amorphous SiO2 with 4.1 OH per nm², Si atom (in a molecule with no bond to the surface; bonded to C and 3 Cl) of intact adsorbed Si(nPr)Cl3, coverage 0.69 per nm²
functional: r2SCAN ΔSCF on r2SCAN+rVV10 geometries
remark: not checked against measurements; one small patch, and a learned potential made the glass; the surface is metastable, as it has a lower form
core-level Si 2p3/2 binding-energy shift (relative to Si bonded to C and 3 Cl in gaseous Si(nPr)Cl3): -0.36 eV
initial-state part of the Si 2p3/2 shift (relative to Si bonded to C and 3 Cl in gaseous Si(nPr)Cl3): 0.29 eV
final-state (screening) part of the Si 2p3/2 shift (relative to Si bonded to C and 3 Cl in gaseous Si(nPr)Cl3): -0.65 eV